First-principles data

LAK on r²SCAN geometries gives an O atom (bonded to 1 In, 1 Ga and 1 Zn; 3.36 Å from the defect) at interstitial H (charge -1; as H on metal; nearest metals In at 1.7 Å, Zn at 2.7 Å, In at 2.7 Å, Zn at 3.9 Å and Ga at 3.9 Å) in InGaZnO4 in a low-density amorphous state at 5.53 g/cm³ (remark: such values missed their lab check; a learned potential made the glass; usually not the lowest form at this charge; includes a lasting rearrangement of the glass; the sign means little, as η is near 1) a ¹⁷O NMR quadrupolar coupling parameter C_Q of 4.79 MHz.